{"formula": "Sr2RhAuN", "sg": "P4/mmm", "xc": "PBEsol", "electrical resistivity at 300 K [μΩ-cm]": 7.4}
{"formula": "AgIn2Sr", "sg": "R3m, #160", "xc": "PBEsol", "electrical resistivity at 300 K [μΩ-cm]": 29.2}
{"formula": "Mo4TaW3", "sg": "Pmmm, #47", "case": "in the TaV3Mo4 lattice", "xc": "PBEsol", "electrical resistivity at 300 K [μΩ-cm]": 3.6}
{"formula": "Cu3Pt2", "sg": "C2/m, #12", "xc": "PBEsol", "electrical resistivity at 300 K [μΩ-cm]": 7.4}
{"formula": "BaCu4La", "sg": "P6/mmm, #191", "xc": "PBEsol", "electrical resistivity at 300 K [μΩ-cm]": 30.3}
{"formula": "Ta3V2", "sg": "R-3m, #166", "case": "in the V2Mo3 lattice", "xc": "r²SCAN", "electrical resistivity at 300 K [μΩ-cm]": 23.5}
{"formula": "LaMgPd2Zn", "sg": "I-4m2, #119", "case": "in the SrMgPd2Zn lattice", "xc": "r²SCAN", "electrical resistivity at 300 K [μΩ-cm]": 19.1}
{"formula": "Au2MgSc", "sg": "P4/mmm, #123", "xc": "PBEsol", "electrical resistivity at 300 K [μΩ-cm]": 13.4}
{"formula": "Ir3V", "sg": "Pmmn, #59", "xc": "r²SCAN", "electrical resistivity at 300 K [μΩ-cm]": 23.6}
{"formula": "Al3Hf2Ta2", "sg": "P6/mmm, #191", "xc": "r²SCAN", "remark": "doubtful: two programs disagree under PBEsol", "electrical resistivity at 300 K [μΩ-cm]": 40.5}
{"formula": "TiAlC2", "sg": "P-6m2", "xc": "r²SCAN", "electrical resistivity at 300 K [μΩ-cm]": 47.4}
{"formula": "IrMoTiZr", "sg": "F-43m, #216", "xc": "r²SCAN", "electrical resistivity at 300 K [μΩ-cm]": 23.5}
{"formula": "Ru2TaTi", "sg": "Fm-3m, #225", "xc": "r²SCAN", "electrical resistivity at 300 K [μΩ-cm]": 34.2}
{"formula": "PtPdNi2Si2", "sg": "P4mm", "xc": "PBEsol", "electrical resistivity at 300 K [μΩ-cm]": 11.2}
{"formula": "HfMg", "sg": "P4/nmm, #129", "xc": "r²SCAN", "electrical resistivity at 300 K [μΩ-cm]": 16.5}
{"formula": "HfNbSi2Y2", "sg": "P-4m2, #115", "case": "in the Y2TaNbSi2 lattice", "xc": "PBEsol", "electrical resistivity at 300 K [μΩ-cm]": 70.5}
{"formula": "TiTaNb2", "sg": "F-43m", "case": "on the lattice of TiTaW2", "xc": "PBEsol", "remark": "doubtful", "electrical resistivity at 300 K [μΩ-cm]": 29.2}
{"formula": "ScZnGa5", "sg": "P4/mmm", "xc": "PBEsol", "electrical resistivity at 300 K [μΩ-cm]": 21.8}
{"formula": "HfN2NbTi2", "sg": "Pm, #6", "xc": "r²SCAN", "electrical resistivity at 300 K [μΩ-cm]": 47.5}
{"formula": "CaLaMg2", "sg": "Fm-3m, #225", "xc": "r²SCAN", "electrical resistivity at 300 K [μΩ-cm]": 41.7}
{"formula": "Al4NbTa", "sg": "F-43m, #216", "case": "in the ZrNbAl4 lattice", "xc": "PBEsol", "electrical resistivity at 300 K [μΩ-cm]": 42.8}
{"formula": "AuInZr", "sg": "P63mc, #186", "xc": "r²SCAN", "remark": "doubtful", "electrical resistivity at 300 K [μΩ-cm]": 49.9}
{"formula": "delta-hafnium(III) nitride", "xc": "PBEsol", "electrical resistivity at 300 K [μΩ-cm]": 11.0, "measured": "resistivity = 33 μΩ cm (cubic, 298 K)"}
{"formula": "CsCl-type PdLi", "sg": "Pm-3m", "xc": "PBEsol", "electrical resistivity at 300 K [μΩ-cm]": 3.4}